DFT results

Compound	Case	Theory	Remark	Energy required to remove the adatom from the surface to vacuum as a free atom [eV]
single Fe atom adsorbed on monolayer 1T-SnS2	surface reaction allowed	rev-vdW-DF2	the same calculation in r2SCAN+rVV10 missed its lab check; it reacts with the surface, and a lower structure may well be missing	4.15
single Au adatom on hydroxylated monoclinic HfO2(-111), with 2.3 terminal OH and 2.3 bridging OH per nm²	before reaction with the surface	HSE06+D3(BJ)//r2SCAN+rVV10	the same calculation in r2SCAN+rVV10 missed its lab check	1.00